Calculated properties

[optB86b-vdW] 2 QL α-In2Se3 film (octahedral sides in, tetrahedral sides out) sheared from AbBcA BaCcB to AbBcA CbAaC stacking order, under -1% biaxial strain, stacking listed bottom to top, anions in uppercase (remark: not checked against measurements; a layer's own planes slip at some shifts, so it may keep its form only by symmetry; sensitive to the choice of valence shells; a change to the β form may be easier than sliding): activation energy for interlayer sliding = 22.32 meV per unit cell, barrier height per unit area along the sliding path = 1.605 meV/Å²
[rev-vdW-DF2] an antiparallel bilayer of HfSe2 sliding from AbC AcB to AbC BaC stacking, under a vertical pressure of 1 GPa, sites lettered from the bottom, anions in capitals (remark: not checked against measurements; sensitive to the choice of valence shells): activation energy for interlayer sliding = 19.24 meV per unit cell, barrier height per unit area along the sliding path = 1.593 meV/Å², critical shear stress for interlayer sliding = 372 MPa
[rev-vdW-DF2] a parallel bilayer of MoSe2 sliding from AbA BcB to AbA CaC stacking, under a vertical pressure of 4 GPa, sites lettered from the bottom, anions in capitals (remark: not checked against measurements; sensitive to the choice of valence shells): activation energy for interlayer sliding = 43.53 meV per unit cell, barrier height per unit area along the sliding path = 4.633 meV/Å², critical shear stress for interlayer sliding = 1223 MPa
[optB86b-vdW] bilayer of α-In2Se3-type Ga2S3 (fourfold side down) on α-In2Se3-type Ga2S3 (fourfold side up) sliding from AcBbA BaAcB to AcBbA CbBaC stacking, site order: bottom to top, uppercase = anion (remark: not checked against measurements; sensitive to the choice of valence shells; a change to the β form may be easier than sliding): sliding barrier (out of AcBbA CbBaC stacking) = 15.62 meV per unit cell, sliding barrier per area (out of AcBbA CbBaC stacking) = 1.384 meV/Å², sliding barrier (out of AcBbA BaAcB stacking) = 13.12 meV per unit cell